1. α-quartz silicon dioxide (P3221), Zr–C complex (Zr(Si)–C(Si)), charge state 0, C1 symmetry: DFT-r2SCAN (remark: the structure may be metastable in r2SCAN) average C–O bond length over 3 bonds to the defect C 1.379 angstrom, net μ_spin 0 Bohr magnetons
2. alpha-aluminium oxide, Si–C complex (Si(Al)–C(Al)), charge state 0, C3 symmetry: HSE06 at r²SCAN's lattice average C–O bond length over 3 bonds to the defect C 1.484 angstrom, average Si–O bond length over 3 bonds to the defect Si 1.757 angstrom